Calculated properties

[r²SCAN] InAlCm2O6 (P21/c): bulk modulus = 184 GPa
[HSE] orthorhombic AgSr4PSe2 (Cmmm, No. 65): calculated least direct gap = 1.82 eV
[r2SCAN+rVV10] hexagonal LuCsO2 (P63/mmc, No. 194): density = 8.05 g/cm³, energy above competing phases = -25 meV/atom, cohesive energy = 5.68 eV/atom [lab value: LuCsO2 (phase not stated): density = 7.8 g/cm³]
[r2SCAN+rVV10] tetragonal TlMn2AsTe (I4mm, No. 107): largest atomic moment = 3.98 μB, magnetisation = 0.00 T, lead of parallel spins over the best other order = -407 meV per magnetic atom